At the rev-vdW-DF2 level, atomic Br adsorbed on Si-terminated hexagonal MoSi2(10-11) (remark: the surface itself rearranges) shows a shortest bond from adsorbate Br to surface Si of 2.40 Å and a shortest bond from adsorbate Br to surface Mo of 2.73 Å.